First-principles data

tetragonal Al3CuIr4 [P4/mmm] by DFT-PBEsol → electron-phonon resistivity at 300 K 8.3 uOhm cm
orthorhombic ZnPd2Pt [Pmmm] by DFT-r2SCAN → electron-phonon resistivity at 300 K 13.7 uOhm cm
Ti6C [Cmmm] by DFT-r2SCAN → electron-phonon resistivity at 300 K 68.8 uOhm cm
cubic ZnBe5 [F-43m] by DFT-PBEsol → electron-phonon resistivity at 300 K 11.6 uOhm cm
hexagonal AuHf4N2S [P-6m2] by DFT-PBEsol → electron-phonon resistivity at 300 K 39.4 uOhm cm
trigonal La2C [P-3m1] by DFT-r2SCAN → electron-phonon resistivity at 300 K 51.6 uOhm cm
tetragonal Nb2YGe2 [I4/mmm] by DFT-PBEsol → electron-phonon resistivity at 300 K 12.3 uOhm cm
hexagonal Al3PdAg2Zr3 [P-62m] by DFT-PBEsol → electron-phonon resistivity at 300 K 61.6 uOhm cm
SrAgPtSi2 [I-4m2] by DFT-PBEsol → electron-phonon resistivity at 300 K 21.6 uOhm cm
tetragonal RhRu2 [I4/mmm] by DFT-PBEsol → electron-phonon resistivity at 300 K 7.8 uOhm cm
AgCuO2 [Pmmm] by DFT-PBEsol → electron-phonon resistivity at 300 K 49.0 uOhm cm
orthorhombic RhIrRuW [Pmmm] by DFT-r2SCAN → electron-phonon resistivity at 300 K 9.8 uOhm cm
orthorhombic AlGaNAs [P2221] by DFT-PBEsol → electron-phonon resistivity at 300 K 66.9 uOhm cm
tetragonal ZnAu3 [P4/mmm] by DFT-r2SCAN → electron-phonon resistivity at 300 K 6.7 uOhm cm
monoclinic SnIn3Ba2 [Cm] by DFT-r2SCAN → electron-phonon resistivity at 300 K 120.4 uOhm cm
tetragonal Pt2IrW3 [P4/mmm], lattice fixed to that of Nb3IrPt2 by DFT-PBEsol → electron-phonon resistivity at 300 K 37.3 uOhm cm